Formula & Case & Functional & Remark & Result \\
\hline
acid attack by aqueous H$_3$O⁺ on Si(OH)$_3$-OH that hydrolyzes its Si-O bond & etchant 1 mol dm⁻³, 1 additional explicit solvent water, associative mechanism & LC-ωPBE-D3(BJ)/SMD//B3LYP-D4 & this method missed its lab check; in ωB97M-V/SMD it lies below a neighboring minimum, so is no barrier from that side; with so few waters the separated reactants lie too high, so the etchant seems too reactive & Gibbs energy of activation for TS1 measured from the separated reactants (Si-O formation and H transfer, 25 °C) 59.2 kJ mol⁻¹; Gibbs free energy ΔG at 25 °C of the second transition state, in which the Si–O bond breaks and H is transferred, referenced to infinitely separated reactants 59.3 kJ mol⁻¹ \\
a free-standing (-111) film of 6 cation layers cut from monoclinic (P21/c) Hf0.5Zr0.5O2 & Hf and Zr in alternate planes, bare, doped with 2 Dy for Hf and 1 O vacancy per 44 Å² cell, dopants in the second cation layer & r2SCAN+rVV10 & not checked against measurements; includes a move of the O vacancy to the surface & Dy solution energy with bixbyite Dy$_2$O$_3$ as the Dy source and monoclinic HfO$_2$ as the sink 0.176 eV per Dy; dopant-induced shift in the vacuum-level step ΔE$_{vac}$ (dopant side minus far side) -0.39 eV \\
pristine Ru(0001) slab & band of the bend of CH bonded to two C and two Ru (mixed with the bend of CH bonded to two C and Ru; skeletal bend at CH bonded to two C and two Ru; the lower in wavenumber of 2 such; one mode per cell) at the reacting site before the step C5H5* → C5H4* + H* (earlier: Cp is adsorbed alone), in-plane cell area of 1.0 nm² & r2SCAN+rVV10 & not checked against measurements & IR band intensity per simulation cell (electric field along the surface normal) 6.8 km/mol \\
α-cristobalite SiO$_2$(101) at 4.9 Si-CH$_3$ groups/nm² & etch step (*O)3Si(CH3) + HF(g) + NH3(g) → (*O)2SiF(CH3) + *OH + NH3(g) (HF breaking the Si-O back bond, with NH3 as the proton's relay), simulation cell of 1.63 nm² & r2SCAN+rVV10 & the saddle may be that of another motion & ΔE$_{ZPE}$, adsorbed reactant to TS 0.09 eV; ZPE correction to the transition-state energy relative to the separated reactants 0.25 eV \\